When the (110) Heusler ScPd2Ga surface (6.7 Å film) is calculated with PBEsol, the surface energy per unit area is 1.35 J/m².

We ran PBEsol on La3Ni3Au3Sn5Sb (P1) (close pair) and found that its density of states within about 0.4 eV of the Fermi energy is 0.413 states/eV per atom.

When the (110) rutile vanadium dioxide surface (#136) (12.8 Å film) is calculated with vdW-DF2, the workfunction is 5.68 eV. Experimentally, VO2 (P21/c) has a work function of 4.81 eV.

We ran HSEsol on the (100) Au3Cu7 surface (#12) (6.6 Å film) (remark: doubtful: it includes the strain energy of another functional's geometry) and found that its surface energy per unit area is 1.54 J/m².